DFT results

crystal  system  functional  remark  result
amorphous InZnO_x (In/Zn = 1/3)  Zn atom (with a share of the trapped electrons; neighbours O at 1.94, 2.06 and 2.33 Å; nearest metal Zn at 2.44 Å; 2.71 Å from the defect) at interstitial H (charge -1; as a hydroxyl; nearest metals Zn at 2.2 Å, Zn at 2.4 Å, Zn at 2.4 Å, In at 2.6 Å and Zn at 2.7 Å)  DFT-r2SCAN  not checked against measurements; a learned potential made the glass; it may ionize in a larger cell; metals trap two of the electrons, and in HSE06 such forms are almost never as stable as charge +1; includes a lasting rearrangement of the glass; without the cell's charged background, about 0.2 eV higher per unit of positive charge; with the core hole its sign may differ  initial-state Zn 1s binding-energy shift (relative to its element's mean in the defect-free film) 0.76 eV; initial-state Zn 1s binding-energy shift (relative to the same atom without the defect) 0.88 eV
amorphous InGaZnO4 cooled from the melt at 270 K/ps  Zn atom (neighbours O at 1.92, 1.95 and 1.97 Å; H at 1.71 Å; nearest metal In at 2.90 Å; 1.71 Å from the defect) at interstitial H (charge -1; as H on metal; nearest metals Zn at 1.7 Å, In at 1.9 Å, Ga at 2.9 Å, In at 3.1 Å and Ga at 3.5 Å)  DFT-r2SCAN  not checked against measurements; a learned potential made the glass; usually not the lowest form at this charge; includes a lasting rearrangement of the glass; without the cell's charged background, about 0.2 eV higher per unit of positive charge; with the core hole its sign may differ  initial-state Zn 1s binding-energy shift (relative to its element's mean in the defect-free film) 0.01 eV; initial-state Zn 1s binding-energy shift (relative to the same atom without the defect) 0.41 eV
amorphous phase of In-Ga-Zn-O with 10:1:1 cation stoichiometry  Zn atom (neighbours O at 1.89, 1.93, 1.95 and 2.24 Å; nearest metal In at 2.99 Å), quenched structure 2, no defects  DFT-r2SCAN  not checked against measurements; a learned potential made the glass  initial-state Zn 1s binding-energy shift (relative to its element's mean in the defect-free film) 0.18 eV
amorphous phase of In-Ga-Zn-O with 2:1:2 cation stoichiometry  Zn atom (bonded to 4 O; 3.93 Å from the defect) at interstitial H (charge -1; as H on metal; nearest metals Zn at 1.5 Å, Zn at 1.9 Å, Zn at 2.3 Å, In at 2.7 Å and Zn at 3.3 Å)  DFT-r2SCAN  not checked against measurements; a learned potential made the glass; usually not the lowest form at this charge; includes a lasting rearrangement of the glass; without the cell's charged background, about 0.2 eV higher per unit of positive charge; with the core hole its sign may differ  initial-state Zn 1s binding-energy shift (relative to its element's mean in the defect-free film) 0.05 eV; initial-state Zn 1s binding-energy shift (relative to the same atom without the defect) 0.14 eV
amorphous phase of In-Ga-Zn-O with 1:1:2 cation stoichiometry  Zn atom (with a share of the trapped electrons; neighbours O at 1.98, 2.00 and 2.12 Å; nearest metal Zn at 2.74 Å; 4.29 Å from the defect) at interstitial H (charge -1; as a hydroxyl; nearest metals Zn at 2.4 Å, Zn at 2.4 Å, Zn at 2.5 Å, Ga at 2.8 Å and In at 3.0 Å)  DFT-r2SCAN  not checked against measurements; a learned potential made the glass; it may ionize in a larger cell; metals trap two of the electrons, and in HSE06 such forms are almost never as stable as charge +1; without the cell's charged background, about 0.2 eV higher per unit of positive charge; with the core hole its sign may differ  initial-state Zn 1s binding-energy shift (relative to its element's mean in the defect-free film) 0.74 eV; initial-state Zn 1s binding-energy shift (relative to the same atom without the defect) 0.58 eV
amorphous In-Ga-Zn oxide (In:Ga:Zn = 4:2:3)  Zn atom (bonded to 5 O; 3.16 Å from the defect) at an O vacancy (charge +2; the missing O was bonded to 2 In, 1 Ga and 1 Zn; nearest metals Ga at 2.0 Å, In at 2.1 Å, In at 2.5 Å, Zn at 2.6 Å and Zn at 3.2 Å)  DFT-r2SCAN  not checked against measurements; a learned potential made the glass; without the cell's charged background, about 0.2 eV higher per unit of positive charge; with the core hole its sign may differ  initial-state Zn 1s binding-energy shift (relative to its element's mean in the defect-free film) -0.13 eV; initial-state Zn 1s binding-energy shift (relative to the same atom without the defect) 0.00 eV
amorphous In-Ga-Zn oxide (In:Ga:Zn = 1:2:1)  Zn atom (bonded to 3 O and 1 H; to 4 O without the defect; 1.71 Å from the defect) at an O vacancy holding two H (charge +2; as one H on metal and a hydroxyl; the missing O was bonded to 1 Ga and 3 Zn; nearest metals Zn at 1.8 Å, Zn at 1.9 Å, Zn at 2.1 Å, Ga at 2.4 Å and In at 3.4 Å)  DFT-r2SCAN  not checked against measurements; a learned potential made the glass; without the cell's charged background, about 0.2 eV higher per unit of positive charge; with the core hole its sign may differ  initial-state Zn 1s binding-energy shift (relative to its element's mean in the defect-free film) 0.42 eV; initial-state Zn 1s binding-energy shift (relative to the same atom without the defect) 0.64 eV
amorphous GaZnO_x (Ga/Zn = 1/1)  Zn atom (bonded to 4 O; 3.28 Å from the defect) at interstitial H (charge -1; as a hydroxyl; nearest metals Zn at 2.3 Å, Ga at 2.3 Å, Ga at 2.5 Å, Ga at 3.2 Å and Zn at 3.3 Å)  DFT-r2SCAN  not checked against measurements; a learned potential made the glass; it may ionize in a larger cell; metals trap two of the electrons, and in HSE06 such forms are almost never as stable as charge +1; includes a lasting rearrangement of the glass; without the cell's charged background, about 0.2 eV higher per unit of positive charge; with the core hole its sign may differ  initial-state Zn 1s binding-energy shift (relative to its element's mean in the defect-free film) -1.08 eV; initial-state Zn 1s binding-energy shift (relative to the same atom without the defect) 0.06 eV
amorphous In-Zn oxide (In:Zn = 1:1)  Zn atom (bonded to 4 O; 3.24 Å from the defect) at an O vacancy (charge +2; the missing O was bonded to 2 In and 2 Zn; nearest metals Zn at 2.3 Å, In at 2.5 Å, In at 2.7 Å, Zn at 3.1 Å and Zn at 3.2 Å)  DFT-r2SCAN  not checked against measurements; a learned potential made the glass; without the cell's charged background, about 0.2 eV higher per unit of positive charge; with the core hole its sign may differ  initial-state Zn 1s binding-energy shift (relative to its element's mean in the defect-free film) 0.03 eV; initial-state Zn 1s binding-energy shift (relative to the same atom without the defect) -0.08 eV
amorphous GaZnO_x (Ga/Zn = 1/5)  Zn atom (bonded to 3 O; to 4 O without the defect; 2.14 Å from the defect) at an O vacancy holding two H (charge +2; as one H on metal and a hydroxyl; the missing O was bonded to 4 Zn; nearest metals Zn at 2.1 Å, Zn at 2.2 Å, Zn at 2.3 Å, Zn at 2.8 Å and Zn at 3.7 Å)  DFT-r2SCAN  not checked against measurements; a learned potential made the glass; without the cell's charged background, about 0.2 eV higher per unit of positive charge; with the core hole its sign may differ  initial-state Zn 1s binding-energy shift (relative to its element's mean in the defect-free film) 1.01 eV; initial-state Zn 1s binding-energy shift (relative to the same atom without the defect) 0.99 eV
amorphous InZnO_x (In/Zn = 1/5)  Zn atom (bonded to 4 O; 3.46 Å from the defect) at an O vacancy (charge 0; the missing O was bonded to 4 Zn; nearest metals Zn at 1.5 Å, Zn at 1.8 Å, Zn at 2.0 Å, Zn at 2.4 Å and Zn at 3.2 Å)  DFT-r2SCAN  not checked against measurements; a learned potential made the glass; with the core hole its sign may differ  initial-state Zn 1s binding-energy shift (relative to its element's mean in the defect-free film) 0.42 eV; initial-state Zn 1s binding-energy shift (relative to the same atom without the defect) 0.01 eV
amorphous phase of In-Ga-Zn-O with 1:1:4 cation stoichiometry  Zn atom (bonded to 3 O; to 4 O without the defect; 2.29 Å from the defect) at an O vacancy (charge +2; the missing O was bonded to 1 Ga and 3 Zn; nearest metals Zn at 1.8 Å, Zn at 2.3 Å, Zn at 2.3 Å, Ga at 2.3 Å and Ga at 3.2 Å)  DFT-r2SCAN  not checked against measurements; a learned potential made the glass; includes a lasting rearrangement of the glass; without the cell's charged background, about 0.2 eV higher per unit of positive charge; with the core hole its sign may differ  initial-state Zn 1s binding-energy shift (relative to its element's mean in the defect-free film) 1.05 eV; initial-state Zn 1s binding-energy shift (relative to the same atom without the defect) 0.84 eV
amorphous phase of In-Ga-Zn-O with 3:1:2 cation stoichiometry  Zn atom (bonded to 4 O; 3.35 Å from the defect) at interstitial H (charge -1; as H on metal; nearest metals Ga at 1.6 Å, In at 2.2 Å, Zn at 3.2 Å, Zn at 3.3 Å and Zn at 3.3 Å)  DFT-r2SCAN  not checked against measurements; a learned potential made the glass; usually not the lowest form at this charge; without the cell's charged background, about 0.2 eV higher per unit of positive charge; with the core hole its sign may differ  initial-state Zn 1s binding-energy shift (relative to its element's mean in the defect-free film) 0.42 eV; initial-state Zn 1s binding-energy shift (relative to the same atom without the defect) 0.06 eV
amorphous phase of In-Ga-Zn-O with 2:1:3 cation stoichiometry  Zn atom (bonded to 4 O; 3.46 Å from the defect) at an O vacancy (charge +2; the missing O was bonded to 2 In and 1 Zn; nearest metals Zn at 2.1 Å, In at 2.2 Å, In at 2.3 Å, In at 3.3 Å and Zn at 3.5 Å)  DFT-r2SCAN  not checked against measurements; a learned potential made the glass; without the cell's charged background, about 0.2 eV higher per unit of positive charge; with the core hole its sign may differ  initial-state Zn 1s binding-energy shift (relative to its element's mean in the defect-free film) 0.23 eV; initial-state Zn 1s binding-energy shift (relative to the same atom without the defect) 0.10 eV
amorphous phase of In-Ga-Zn-O with 1:3:2 cation stoichiometry  Zn atom (bonded to 4 O; 3.34 Å from the defect) at interstitial H (charge +1; as a hydroxyl; nearest metals Zn at 2.4 Å, In at 2.5 Å, In at 2.8 Å, Ga at 2.9 Å and Zn at 2.9 Å)  DFT-r2SCAN  not checked against measurements; a learned potential made the glass; without the cell's charged background, about 0.2 eV higher per unit of positive charge; with the core hole its sign may differ  initial-state Zn 1s binding-energy shift (relative to its element's mean in the defect-free film) -0.04 eV; initial-state Zn 1s binding-energy shift (relative to the same atom without the defect) 0.06 eV
amorphous phase of In-Ga-Zn-O with 5:1:6 cation stoichiometry  Zn atom (bonded to 4 O; 3.75 Å from the defect) at interstitial H (charge +1; as a hydroxyl; nearest metals Zn at 2.5 Å, Zn at 2.6 Å, In at 2.6 Å, In at 2.6 Å and In at 2.8 Å)  DFT-r2SCAN  not checked against measurements; a learned potential made the glass; without the cell's charged background, about 0.2 eV higher per unit of positive charge; with the core hole its sign may differ  initial-state Zn 1s binding-energy shift (relative to its element's mean in the defect-free film) -0.02 eV; initial-state Zn 1s binding-energy shift (relative to the same atom without the defect) 0.10 eV
amorphous phase of In-Ga-Zn-O with 1:3:6 cation stoichiometry  Zn atom (bonded to 4 O; 3.96 Å from the defect) at an O vacancy (charge 0; the missing O was bonded to 1 Ga and 2 Zn; nearest metals Ga at 1.5 Å, Zn at 1.6 Å, Zn at 2.6 Å, Ga at 2.9 Å and Zn at 3.7 Å)  DFT-r2SCAN  not checked against measurements; a learned potential made the glass; includes a lasting rearrangement of the glass; with the core hole its sign may differ  initial-state Zn 1s binding-energy shift (relative to its element's mean in the defect-free film) -0.07 eV; initial-state Zn 1s binding-energy shift (relative to the same atom without the defect) -0.04 eV
amorphous phase of In-Ga-Zn-O with 5:1:3 cation stoichiometry  Zn atom (bonded to 4 O; 3.53 Å from the defect) at an O vacancy (charge 0; the missing O was bonded to 1 Ga and 2 Zn; nearest metals Ga at 1.6 Å, Zn at 1.7 Å, Zn at 1.8 Å, In at 3.0 Å and Ga at 3.4 Å)  DFT-r2SCAN  not checked against measurements; a learned potential made the glass; with the core hole its sign may differ  initial-state Zn 1s binding-energy shift (relative to its element's mean in the defect-free film) 0.55 eV; initial-state Zn 1s binding-energy shift (relative to the same atom without the defect) -0.01 eV